ZnMg3O4 in #166, V_Mg⁰ (site 1 of 2), 32-atom supercell | PBE | total spin magnetic moment of the cell: 0.080 μ_B | maximum site-projected spin moment: 0.013 μ_B
Cr2SbTe in #187, (11-20) facet, 6.0 Å thick layer | LDA | near-Fermi-level density of states (DOS, window half-width ≈ 0.2 eV): 0.573 states/eV per atom | spin polarization ratio near the Fermi energy: 25.62 % | maximum site-projected spin moment: 3.840 μ_B
zinc-blende SiGe in #216, (110) facet, 9.8 Å slab, dangling bonds saturated with H | HSEsol | E_vac − E_VBM: 4.95 eV
V2ZrN3 in #164 | PET-MAD-S 1.6 (machine-learned potential) | atomic volume: 9.9 Å^3/atom
thortveitite-type indium germanate, N_O (site 3 of 3), substitution level 1/21 | PBEsol | total spin magnetic moment of the cell: 1 μ_B | maximum site-projected spin moment: 0.578 μ_B
GaInSSe in #160, atomically thin sheet, 2-layer stack | HSE06@PBE (remark: doubtful) | electron affinity (EA): 4.62 eV
Bi3SbSeTe5 in #8, atomically thin sheet, 2-layer stack | PBE+D3(BJ) (remark: doubtful) | electron affinity (EA): 4.31 eV
YGe2SbTe5 in #156 | r2SCAN+rVV10 (remark: doubtful: it includes the strain energy of another functional's geometry) | heat of formation: -0.48 eV per atom
PdAg2O2 in #12, Li_Pd, substitution level 1/7 | PBE | substitution energy E_sub: -2.08 eV
Li2TiMoO6 in R3 | PBEsol | cell parameter a: 5.051 angstrom | length of lattice vector c: 13.54 angstrom | ρ: 4.226 g/cm^3 | mean distance to the closest neighbouring atom: 1.862 angstrom | average nearest-neighbor distance around Li (CN = 6): 2.121 angstrom
wurtzite aluminum antimonide in #186, (11-20) facet, 10.9 Å thick layer | PBEsol | γ_surf: 0.57 J m⁻²
BeZrSi in #194, V_Si⁰, relative to the pure elements, supercell of 24 atoms | SevenNet-l3i5 (machine-learned potential) | ΔE_f: 2.56 eV